a single gas-phase pair of neutral C and Sr atoms (lowest electronic state found, head-on collision, by centre-of-mass energy) was studied in scalar-relativistic CCSD(T) (remark: not checked against measurements), where its distance of closest approach (at 1000 eV) equals 0.3931 Å and its distance of closest approach (at 3000 eV) equals 0.2454 Å. a homonuclear pair of neutral strontium atoms in isolation (lowest electronic state found, head-on collision, by centre-of-mass energy) was studied in scalar-relativistic r2SCAN (remark: not checked against measurements), where its distance of closest approach (at 1000 eV) equals 0.636 Å and its distance of closest approach (at 3000 eV) equals 0.4553 Å. Within scalar-relativistic CCSD(T), a single gas-phase pair of neutral Br and La atoms (lowest electronic state found, head-on collision, by centre-of-mass energy) (remark: not checked against measurements) is found to have a distance of closest approach (at 1000 eV) of 0.691 Å and a distance of closest approach (at 3000 eV) of 0.4864 Å. Within scalar-relativistic Hartree-Fock, a single gas-phase pair of neutral Li and Zr atoms (lowest electronic state found, head-on collision, by centre-of-mass energy) (remark: not checked against measurements) is found to have a distance of closest approach (at 1 eV) of 2.054 Å, a distance of closest approach (at 3 eV) of 1.690 Å, a distance of closest approach (at 10 eV) of 1.308 Å, a distance of closest approach (at 30 eV) of 1.021 Å, a distance of closest approach (at 100 eV) of 0.726 Å and a distance of closest approach (at 300 eV) of 0.503 Å. a single gas-phase pair of neutral Ga and Rh atoms (lowest electronic state found, head-on collision, by centre-of-mass energy) was studied in scalar-relativistic LDA (remark: not checked against measurements), where its distance of closest approach (at 1000 eV) equals 0.616 Å and its distance of closest approach (at 3000 eV) equals 0.446 Å. Within scalar-relativistic Hartree-Fock, a single gas-phase pair of neutral C and Te atoms (lowest electronic state found, head-on collision, by centre-of-mass energy) (remark: not checked against measurements) is found to have a distance of closest approach (at 1 eV) of 1.579 Å, a distance of closest approach (at 3 eV) of 1.504 Å, a distance of closest approach (at 10 eV) of 1.357 Å, a distance of closest approach (at 30 eV) of 1.165 Å, a distance of closest approach (at 100 eV) of 0.893 Å and a distance of closest approach (at 300 eV) of 0.652 Å. a single gas-phase pair of neutral Mg and Ar atoms (lowest electronic state found, head-on collision, by centre-of-mass energy) was studied in scalar-relativistic MP2 (remark: not checked against measurements), where its distance of closest approach (at 1 eV) equals 2.309 Å, its distance of closest approach (at 3 eV) equals 1.884 Å, its distance of closest approach (at 10 eV) equals 1.526 Å, its distance of closest approach (at 30 eV) equals 1.233 Å, its distance of closest approach (at 100 eV) equals 0.884 Å and its distance of closest approach (at 300 eV) equals 0.620 Å. Within scalar-relativistic LDA, a single gas-phase pair of neutral Br and Ru atoms (lowest electronic state found, head-on collision, by centre-of-mass energy) (remark: not checked against measurements) is found to have a distance of closest approach (at 1 eV) of 1.738 Å, a distance of closest approach (at 3 eV) of 1.682 Å, a distance of closest approach (at 10 eV) of 1.549 Å, a distance of closest approach (at 30 eV) of 1.360 Å, a distance of closest approach (at 100 eV) of 1.117 Å and a distance of closest approach (at 300 eV) of 0.886 Å. a single gas-phase pair of neutral Ba and Hf atoms (lowest electronic state found, head-on collision, by centre-of-mass energy) was studied in scalar-relativistic MP2 (remark: not checked against measurements), where its distance of closest approach (at 1000 eV) equals 0.751 Å. a single gas-phase pair of neutral Pd and Ir atoms (lowest electronic state found, head-on collision, by centre-of-mass energy) was studied in scalar-relativistic LDA (remark: not checked against measurements; lacks spin-orbit coupling, which matters here), where its distance of closest approach (at 1 eV) equals 1.791 Å, its distance of closest approach (at 3 eV) equals 1.731 Å, its distance of closest approach (at 10 eV) equals 1.603 Å, its distance of closest approach (at 30 eV) equals 1.424 Å and its distance of closest approach (at 100 eV) equals 1.187 Å. a single gas-phase pair of neutral Be and Si atoms (lowest electronic state found, head-on collision, by centre-of-mass energy) was studied in scalar-relativistic r2SCAN (remark: not checked against measurements), where its distance of closest approach (at 1 eV) equals 1.567 Å, its distance of closest approach (at 3 eV) equals 1.459 Å, its distance of closest approach (at 10 eV) equals 1.222 Å, its distance of closest approach (at 30 eV) equals 0.909 Å, its distance of closest approach (at 100 eV) equals 0.621 Å and its distance of closest approach (at 300 eV) equals 0.4232 Å. Within scalar-relativistic LDA, a single gas-phase pair of neutral He and Ge atoms (lowest electronic state found, head-on collision, by centre-of-mass energy) (remark: not checked against measurements) is found to have a distance of closest approach (at 1000 eV) of 0.2293 Å and a distance of closest approach (at 3000 eV) of 0.1299 Å. Within scalar-relativistic MP2, an isolated pair of neutral Be and Rh atoms (lowest electronic state found, head-on collision, by centre-of-mass energy) (remark: not checked against measurements) is found to have a distance of closest approach (at 1000 eV) of 0.3558 Å and a distance of closest approach (at 3000 eV) of 0.2181 Å. Within scalar-relativistic ωB97M-V, a single gas-phase pair of neutral Rh and Hf atoms (lowest electronic state found, head-on collision, by centre-of-mass energy) (remark: not checked against measurements; lacks spin-orbit coupling, which matters here) is found to have a distance of closest approach (at 1 eV) of 1.678 Å, a distance of closest approach (at 3 eV) of 1.633 Å, a distance of closest approach (at 10 eV) of 1.524 Å, a distance of closest approach (at 30 eV) of 1.366 Å and a distance of closest approach (at 100 eV) of 1.148 Å. a single gas-phase pair of neutral He and Ba atoms (lowest electronic state found, head-on collision, by centre-of-mass energy) was studied in scalar-relativistic MP2 (remark: not checked against measurements), where its distance of closest approach (at 1000 eV) equals 0.2953 Å and its distance of closest approach (at 3000 eV) equals 0.1715 Å. Within scalar-relativistic r2SCAN, an isolated pair of neutral B and I atoms (lowest electronic state found, head-on collision, by centre-of-mass energy) (remark: not checked against measurements) is found to have a distance of closest approach (at 1 eV) of 1.577 Å, a distance of closest approach (at 3 eV) of 1.511 Å, a distance of closest approach (at 10 eV) of 1.364 Å, a distance of closest approach (at 30 eV) of 1.159 Å, a distance of closest approach (at 100 eV) of 0.872 Å and a distance of closest approach (at 300 eV) of 0.630 Å. Within scalar-relativistic Hartree-Fock, an isolated pair of neutral Ar and Pb atoms (lowest electronic state found, head-on collision, by centre-of-mass energy) (remark: not checked against measurements) is found to have a distance of closest approach (at 300 eV) of 0.884 Å, a distance of closest approach (at 1000 eV) of 0.635 Å and a distance of closest approach (at 3000 eV) of 0.4431 Å. an isolated pair of neutral He and Re atoms (lowest electronic state found, head-on collision, by centre-of-mass energy) was studied in scalar-relativistic r2SCAN (remark: not checked against measurements; lacks spin-orbit coupling, which matters here), where its distance of closest approach (at 1 eV) equals 1.920 Å, its distance of closest approach (at 3 eV) equals 1.524 Å, its distance of closest approach (at 10 eV) equals 1.160 Å, its distance of closest approach (at 30 eV) equals 0.916 Å and its distance of closest approach (at 100 eV) equals 0.667 Å. Within scalar-relativistic MP2, a single gas-phase pair of neutral V and Zn atoms (lowest electronic state found, head-on collision, by centre-of-mass energy) (remark: not checked against measurements) is found to have a distance of closest approach (at 1 eV) of 2.024 Å, a distance of closest approach (at 3 eV) of 1.799 Å, a distance of closest approach (at 10 eV) of 1.509 Å, a distance of closest approach (at 30 eV) of 1.243 Å, a distance of closest approach (at 100 eV) of 0.967 Å and a distance of closest approach (at 300 eV) of 0.731 Å. Within scalar-relativistic Hartree-Fock, a single gas-phase pair of neutral Zr and Cs atoms (lowest electronic state found, head-on collision, by centre-of-mass energy) (remark: not checked against measurements) is found to have a distance of closest approach (at 1 eV) of 2.773 Å, a distance of closest approach (at 3 eV) of 2.363 Å, a distance of closest approach (at 10 eV) of 1.980 Å, a distance of closest approach (at 30 eV) of 1.645 Å, a distance of closest approach (at 100 eV) of 1.294 Å and a distance of closest approach (at 300 eV) of 0.988 Å. a single gas-phase pair of neutral N and Au atoms (lowest electronic state found, head-on collision, by centre-of-mass energy) was studied in scalar-relativistic ωB97M-V (remark: not checked against measurements), where its distance of closest approach (at 1000 eV) equals 0.475 Å and its distance of closest approach (at 3000 eV) equals 0.3186 Å. Within scalar-relativistic Hartree-Fock, a single gas-phase pair of neutral Ar and Hf atoms (lowest electronic state found, head-on collision, by centre-of-mass energy) (remark: not checked against measurements) is found to have a distance of closest approach (at 300 eV) of 0.835 Å, a distance of closest approach (at 1000 eV) of 0.592 Å and a distance of closest approach (at 3000 eV) of 0.4206 Å. a single gas-phase pair of neutral C and La atoms (lowest electronic state found, head-on collision, by centre-of-mass energy) was studied in scalar-relativistic r2SCAN (remark: not checked against measurements), where its distance of closest approach (at 300 eV) equals 0.651 Å, its distance of closest approach (at 1000 eV) equals 0.4385 Å and its distance of closest approach (at 3000 eV) equals 0.2799 Å. Within scalar-relativistic PBE0, a single gas-phase pair of neutral Mn and Ge atoms (lowest electronic state found, head-on collision, by centre-of-mass energy) (remark: not checked against measurements) is found to have a distance of closest approach (at 1000 eV) of 0.538 Å and a distance of closest approach (at 3000 eV) of 0.3809 Å. a single gas-phase pair of neutral O and Co atoms (lowest electronic state found, head-on collision, by centre-of-mass energy) was studied in scalar-relativistic r2SCAN (remark: not checked against measurements; r2SCAN's free Co atom has a configuration that isn't the lowest in CCSD(T)), where its distance of closest approach (at 1 eV) equals 1.224 Å, its distance of closest approach (at 3 eV) equals 1.181 Å, its distance of closest approach (at 10 eV) equals 1.081 Å, its distance of closest approach (at 30 eV) equals 0.930 Å and its distance of closest approach (at 100 eV) equals 0.723 Å. an isolated pair of neutral Li and Ti atoms (lowest electronic state found, head-on collision, by centre-of-mass energy) was studied in scalar-relativistic r2SCAN (remark: not checked against measurements), where its distance of closest approach (at 300 eV) equals 0.4183 Å, its distance of closest approach (at 1000 eV) equals 0.2536 Å and its distance of closest approach (at 3000 eV) equals 0.1385 Å. a single gas-phase pair of neutral Y and Xe atoms (lowest electronic state found, head-on collision, by centre-of-mass energy) was studied in scalar-relativistic LDA (remark: not checked against measurements), where its distance of closest approach (at 1000 eV) equals 0.705 Å and its distance of closest approach (at 3000 eV) equals 0.4997 Å. Within scalar-relativistic PBE0, a single gas-phase pair of neutral Li and Co atoms (lowest electronic state found, head-on collision, by centre-of-mass energy) (remark: not checked against measurements) is found to have a distance of closest approach (at 1000 eV) of 0.2599 Å and a distance of closest approach (at 3000 eV) of 0.1511 Å. Within scalar-relativistic LDA, a single gas-phase pair of neutral Co and Ta atoms (lowest electronic state found, head-on collision, by centre-of-mass energy) (remark: not checked against measurements) is found to have a distance of closest approach (at 300 eV) of 0.838 Å, a distance of closest approach (at 1000 eV) of 0.638 Å and a distance of closest approach (at 3000 eV) of 0.4643 Å. Within scalar-relativistic Hartree-Fock, a single gas-phase pair of neutral Cu and W atoms (lowest electronic state found, head-on collision, by centre-of-mass energy) (remark: not checked against measurements) is found to have a distance of closest approach (at 300 eV) of 0.861 Å, a distance of closest approach (at 1000 eV) of 0.650 Å and a distance of closest approach (at 3000 eV) of 0.4757 Å. Within scalar-relativistic PBE0, a single gas-phase pair of neutral Sc and Ta atoms (lowest electronic state found, head-on collision, by centre-of-mass energy) (remark: not checked against measurements; lacks spin-orbit coupling, which matters here) is found to have a distance of closest approach (at 1 eV) of 1.770 Å, a distance of closest approach (at 3 eV) of 1.678 Å, a distance of closest approach (at 10 eV) of 1.513 Å, a distance of closest approach (at 30 eV) of 1.316 Å and a distance of closest approach (at 100 eV) of 1.062 Å. Within scalar-relativistic CCSD(T), a single gas-phase pair of neutral Cs and W atoms (lowest electronic state found, head-on collision, by centre-of-mass energy) (remark: not checked against measurements; lacks spin-orbit coupling, which matters here) is found to have a distance of closest approach (at 1 eV) of 2.311 Å, a distance of closest approach (at 3 eV) of 2.127 Å, a distance of closest approach (at 10 eV) of 1.861 Å, a distance of closest approach (at 30 eV) of 1.592 Å and a distance of closest approach (at 100 eV) of 1.289 Å.